Computed values

Within r²SCAN+U, Fe3TeO8 (P2, monoclinic) is found to have a mean atomic volume of 10.4 Å^3/atom.